DFT results

ScNbN<sub>2</sub>(11-20) slab (No. 194), d<sub>slab</sub> = 7.6 Å
functional: mBEEF
remark: doubtful: it includes the strain energy of another functional's geometry
surface energy: 2.88 J/m²

ThCs₂H₂S₄ (P1̄), (110) face, slab thickness = 13.1 Å
functional: optPBE-vdW
remark: doubtful: it includes the strain energy of another functional's geometry
surface energy: 0.44 J/m²

Cs2SrZn2S4 (C2/m), (010) surface, 8.1 Å film
functional: MACE-MPA-0 (machine-learned potential)
surface energy: 0.45 J/m²

YbB<sub>12</sub>(001) slab (No. 225), d<sub>slab</sub> = 7.5 Å
functional: HSE06
remark: doubtful: it includes the strain energy of another functional's geometry
surface energy: 4.10 J/m²

Pt<sub>2</sub>PdCu<sub>3</sub>(110) slab (No. 123), d<sub>slab</sub> = 3.9 Å
functional: PBEsol
surface energy: 2.09 J/m²

MgGaAs(100) slab (No. 5), d<sub>slab</sub> = 11.1 Å
functional: MACE-MPA-0 (machine-learned potential)
remark: doubtful
surface energy: 0.41 J/m²

HfNi<sub>2</sub>As<sub>2</sub>(11-20) slab (No. 164), d<sub>slab</sub> = 5.9 Å
functional: HSE06
remark: doubtful: it includes the strain energy of another functional's geometry
surface energy: 1.32 J/m²

Ba<sub>2</sub>AuP(11-20) slab (No. 166), d<sub>slab</sub> = 18.5 Å
functional: WC
remark: doubtful: it includes the strain energy of another functional's geometry
surface energy: 0.58 J/m²

V<sub>2</sub>Mn<sub>3</sub>CoSi<sub>2</sub>(11-20) slab (No. 160), d<sub>slab</sub> = 9.9 Å
functional: PBEsol
remark: doubtful
surface energy: 2.99 J/m²

IrPtSi(110) slab (No. 216), d<sub>slab</sub> = 11.9 Å
functional: PET-OMAD-S (machine-learned potential)
surface energy: 2.29 J/m²

ThIrAl(10-10) slab (No. 189), d<sub>slab</sub> = 18.5 Å
functional: r²SCAN
surface energy: 1.60 J/m²

Ir<sub>3</sub>CuZn<sub>4</sub>(100) slab (No. 139), d<sub>slab</sub> = 8.4 Å
functional: r²SCAN+SOC
remark: doubtful: it includes the strain energy of another functional's geometry
surface energy: 1.73 J/m²

RuIn<sub>3</sub>(100) slab (No. 136), d<sub>slab</sub> = 7.0 Å
functional: r²SCAN+rVV10
remark: doubtful: it includes the strain energy of another functional's geometry
surface energy: 1.66 J/m²

V<sub>3</sub>Mo<sub>2</sub>Ru(010) slab (No. 65), d<sub>slab</sub> = 19.2 Å
functional: HSE06
remark: doubtful: it includes the strain energy of another functional's geometry
surface energy: 3.09 J/m²

Ca2Pd6Sn (P-3m1), (0001) surface, 11.9 Å film
functional: HSE06
remark: doubtful: it includes the strain energy of another functional's geometry
surface energy: 0.81 J/m²

Pd2Au (C2/c), (001) surface, 6.9 Å film
functional: EAM (force field)
surface energy: 1.30 J/m²

CaBi<sub>2</sub>O<sub>4</sub>(010) slab (No. 43), d<sub>slab</sub> = 8.9 Å
functional: HSE06
remark: doubtful: it includes the strain energy of another functional's geometry
surface energy: 0.38 J/m²

AuAgIn(110) slab (No. 107), d<sub>slab</sub> = 10.1 Å
functional: r²SCAN+SOC
remark: doubtful: it includes the strain energy of another functional's geometry
surface energy: 0.50 J/m²

Ti<sub>3</sub>Ru(110) slab (No. 225), d<sub>slab</sub> = 6.6 Å
functional: PET-OMat-S (machine-learned potential)
surface energy: 1.68 J/m²

Sc<sub>3</sub>Co<sub>2</sub>Pd(110) slab (No. 123), d<sub>slab</sub> = 6.7 Å
functional: LDA
remark: doubtful: it includes the strain energy of another functional's geometry
surface energy: 1.98 J/m²

VTlF2 (R-3m), (11-20) surface, 6.5 Å film
functional: HSE06
remark: doubtful: it includes the strain energy of another functional's geometry
surface energy: 0.61 J/m²

BeZnSe2 (Pmn21), (100) surface, 9.5 Å film
functional: HSEsol
remark: doubtful: it includes the strain energy of another functional's geometry
surface energy: 0.48 J/m²

Sc<sub>2</sub>HfNiCu<sub>2</sub>Al<sub>3</sub>(010) slab (No. 38), d<sub>slab</sub> = 6.0 Å
functional: mBEEF
remark: doubtful: it includes the strain energy of another functional's geometry
surface energy: 1.75 J/m²

MgHN (Ama2), (110) surface, 8.8 Å film
functional: LAK
remark: doubtful: it includes the strain energy of another functional's geometry
surface energy: 1.08 J/m²

Co<sub>5</sub>Ni(10-10) slab (No. 189), d<sub>slab</sub> = 14.8 Å
functional: LDA
remark: doubtful: it includes the strain energy of another functional's geometry
surface energy: 3.30 J/m²

Sc3SiN (P4/mbm), (100) surface, 9.1 Å film
functional: r²SCAN
surface energy: 1.46 J/m²

Au2GeBi2 (P-1), (010) surface, 12.0 Å film
functional: PBEsol
surface energy: 0.64 J/m²

Y4AsTe3 (I4/mmm), (100) surface, 6.0 Å film
functional: N12
remark: doubtful: it includes the strain energy of another functional's geometry
surface energy: 0.33 J/m²

Ga<sub>2</sub>Al<sub>3</sub>As<sub>5</sub>(010) slab (No. 8), d<sub>slab</sub> = 6.0 Å
functional: vdW-DF3-opt2
remark: doubtful: it includes the strain energy of another functional's geometry
surface energy: 0.87 J/m²

MgIrGe (P-62m), (10-10) surface, 22.8 Å film
functional: BLYP
remark: doubtful: it includes the strain energy of another functional's geometry
surface energy: 1.07 J/m²

Ag<sub>3</sub>ZnIn<sub>8</sub>(111) slab (No. 221), d<sub>slab</sub> = 11.3 Å
functional: WC
remark: doubtful: it includes the strain energy of another functional's geometry
surface energy: 0.62 J/m²

Mg<sub>4</sub>SnSb(101) slab (No. 123), d<sub>slab</sub> = 15.7 Å
functional: PET-OMat-S (machine-learned potential)
surface energy: 0.36 J/m²